Simulation summary

* RuRhAl2 in P4/mmm: PBEsol single-crystal elastic constant C44 126.2 GPa, Poisson's ratio (Voigt–Reuss–Hill average) 0.265
* (110) B3 magnesium monoxide surface, slab thickness = 11.4 Å: PBE surface energy per unit area 1.3 J m⁻²; vs measured: MgO (Fm-3m): mean surface energy 1 J/m² (298 K, in vacuum)
* HfSn2S5Se, 2D sheet: r2SCAN electron affinity χ 5.6 eV
* (100) ordered Ga0.5Al0.5 surface in Aem2, No. 39, slab thickness = 9.1 Å: PBE (remark: doubtful) DOS within ~0.2 eV of EF 0.225 states/eV per atom
* vanadium niobium oxide (VNbO4) in P21, No. 4, neutral O vacancy (site 3 of 4), supercell of 36 atoms: PBEsol DOS within ~0.4 eV of EF 0.463 states/eV per atom, near-EF spin polarization 44.57 %, total magnetic moment per cell 13.47 μB, maximum local spin moment 1.365 μB
* Zr-Ni compound ZrNi5 in F-43m, No. 216, Cu substitutional on Ni (16-fold site), 1 in every 20 substituted: LDA a 6.547 Å, doped-site bond distance d_avg, averaged over the 16 nearest neighbours 2.750 Å, relative change in mean atomic volume 0.318 %
* zirconium nickel silicide (ZrNiSi2) in Pmn21, No. 31: PBEsol (remark: doubtful: it includes the strain energy of another functional's geometry) formation enthalpy -0.7 eV atom⁻¹
* (11-20) ordered Hg0.5Zn0.5S surface in P3m1, No. 156, slab thickness = 5.9 Å: PBEsol calculated VBM–CBM gap 1.8 eV
* ilmenite-type zinc metagermanate in R-3, No. 148, Sb substitutional on Ge, 1 in every 8 substituted: PBEsol+D3 (remark: doubtful: it includes the strain energy of another functional's geometry) energy of substitution 2.9 eV
* MoWO6 in P4mm, P substituting for O (next to 1 W), under +1.5% of biaxial strain in the (001) plane, 4.17% P: r2SCAN (remark: doubtful: the moment doesn't fit the electron count, so bands are partly filled on this k-mesh) calculated maximum gap around the Fermi energy 0.308 eV, calculated electronic gap between occupied and empty levels 0.000 eV
* iridium sesquiselenide (Ir2Se3) in Pbcn, No. 60, (010) surface plane, slab thickness = 12.6 Å: LDA (remark: doubtful: it includes the strain energy of another functional's geometry) surface energy per unit area 1.4 J m⁻²
* chalcopyrite AgGaSe2 in I-42d, (110) surface, 8.6 Å film: PET-MAD-S 1.6+D3(BJ) (machine-learned potential) surface energy per unit area 0.5 J m⁻²